DFT results

Formula	System	Theory	Remark	Result
amorphous Al₂O₃ surface bearing 7.2 OH groups per nm²	reaction C4H11OSi* + H* → C4H12OSi at a full inhibitor layer of butylsilane (bound by SiH3(nBu) + H* → SiC4H11* + H2; 2.7 per nm²), 1.11 nm² periodic slab model	transition-state theory on r²SCAN+rVV10	this method missed its lab check on layers' densities and losses; one patch of a glass that a learned potential made; the reference surface relaxed to a lower form; the slab has a lower form	Arrhenius activation energy E_a,f of the forward step, T = 250 °C 0.38 eV; base-10 logarithm of the forward frequency factor in s⁻¹ at 250 °C 13.0; log10 of the first-order rate constant of the forward reaction in s⁻¹ at 250 °C 9.3; log10 of the reverse rate constant in s⁻¹ at 250 °C 12.3; Arrhenius activation energy for desorption of the gaseous product at 250 °C 1.26 eV; log10(A_des / s⁻¹) for the gaseous product at 250 °C 18.7
amorphous HfO2 with 6.7 OH per nm²	reaction C2F3O2* + H* → CF3COOH at a full inhibitor layer of CF3COOH (bound by CF3COOH + OH* → C2O2F3* + H2O; 4.2 per nm²), 1.19 nm² cell	transition-state theory on ωB97M-V//r²SCAN+rVV10	r2SCAN+rVV10 missed its lab check on layers' densities and losses; an upper limit; one patch of a glass that a learned potential made	Arrhenius activation energy E_a,f of the forward step, T = 250 °C 1.66 eV; log10 of the first-order rate constant of the forward reaction in s⁻¹ at 250 °C -3.2